DFT results

| compound | symmetry | case | functional | remark | ionization potential (IP) [eV] |
|---|---|---|---|---|---|
| C14H6K2O18Tb2 | P-1 | (001) surface, ending in K over O, from the bulk band edges | r2SCAN+rVV10 | 4f levels left out | 6.88 |
| Ba3CaSb2O9 | C2/c | (001) surface, ending in half a plane of BaO over O and Sb, from the bulk band edges | DFT (r2SCAN) | - | 6.19 |